Relaxed structures from a DFT study of the gas-phase oxidative addition TaHCp2 + Si2H6 → TaH(SiH3)2Cp2

They can include metastable forms and fragments. Learned potentials proposed many of the starting structures.

A free molecule (10 C, 17 H, 2 Si and 1 Ta atoms, singlet), relaxed in ωB97X-D3(BJ):
30
pbc="F F F"
Ta -0.193 0.182 -0.005
C 1.531 1.551 0.89
H 2.531 1.57 0.462
C 1.089 0.679 1.937
H 1.703 -0.04 2.475
C -0.262 1.003 2.22
H -0.887 0.521 2.97
C -0.653 2.076 1.364
H -1.631 2.555 1.34
C 0.461 2.427 0.562
H 0.49 3.216 -0.187
C -2.005 -0.241 -1.531
H -2.147 0.363 -2.424
C -1.21 -1.417 -1.439
H -0.665 -1.889 -2.253
C -1.309 -1.918 -0.1
H -0.896 -2.855 0.266
C -2.134 -1.025 0.63
H -2.406 -1.127 1.679
C -2.556 0.016 -0.251
H -3.202 0.853 0.008
H -0.124 1.223 -1.415
Si 1.511 -1.711 0.403
H 2.929 -1.269 0.573
H 1.519 -2.797 -0.624
H 1.209 -2.441 1.69
Si 1.537 0.103 -1.942
H 2.261 1.407 -2.072
H 2.648 -0.906 -1.964
H 0.86 -0.109 -3.261

The reactants' complex (10 C, 17 H, 2 Si and 1 Ta atoms, triplet), relaxed in ωB97X-D3(BJ):
30
pbc="F F F"
Ta -0.214 0.88 0.258
C 1.669 -0.123 1.34
H 2.17 -1.007 0.948
C 2.022 1.227 1.064
H 2.814 1.55 0.391
C 1.158 2.081 1.802
H 1.184 3.17 1.81
C 0.257 1.254 2.536
H -0.522 1.602 3.213
C 0.572 -0.109 2.249
H 0.08 -0.985 2.669
C -1.788 1.082 -1.544
H -1.464 1.389 -2.537
C -2.21 1.952 -0.502
H -2.285 3.036 -0.562
C -2.525 1.146 0.632
H -2.894 1.509 1.59
C -2.299 -0.22 0.282
H -2.467 -1.085 0.923
C -1.847 -0.257 -1.069
H -1.615 -1.151 -1.647
H 0.742 1.381 -1.165
Si 0.697 -3.014 -0.826
H -0.111 -2.425 0.271
H 1.789 -3.817 -0.206
H -0.18 -3.946 -1.589
Si 1.641 -1.486 -2.312
H 2.363 -2.328 -3.312
H 2.642 -0.606 -1.663
H 0.621 -0.699 -3.044
